Calculated properties

LiGdCu2P2 in P-3m1 / r2SCAN meta-GGA / ε′(633 nm) 11 / imaginary permittivity ε″ at 633 nm 16
Zr2Ru5ZnSi2 in P4/mbm / r2SCAN meta-GGA / absorption cross section per particle volume (C_abs/V) for a small sphere immersed in water, 400 to 700 nm 10 μm²/μm³ / absorption cross section per particle volume (C_abs/V) for a small sphere immersed in water, 700 to 1350 nm 3.8 μm²/μm³
C11H9CuIN3O in P-1 / r2SCAN+rVV10 / ⟨V_Bader⟩(Cu) 14.1 Å³ / ⟨V_Bader⟩(C) 10.3 Å³ / ⟨V_Bader⟩(O) 16.2 Å³ / ⟨V_Bader⟩(N) 13.7 Å³ / ⟨V_Bader⟩(H) 6.3 Å³ / ⟨V_Bader⟩(I) 47.3 Å³
V2WPd in Cmmm / r2SCAN meta-GGA / reflectance (λ = 450 nm) 57 % / reflectance (λ = 550 nm) 59 % / reflectance (λ = 633 nm) 60 % / reflectance (λ = 650 nm) 60 %